Calculated properties

Hf3Se (space group Cmcm) was studied in r2SCAN, where its Hf 5d orbital occupancy per atom equals 3.1, its mean energy of the filled hafnium 5d states measured from the Fermi level equals -2.17 eV, its Se 4p orbital occupancy per atom equals 4.3 and its mean energy of the filled selenium 4p states measured from the Fermi level equals -6.22 eV.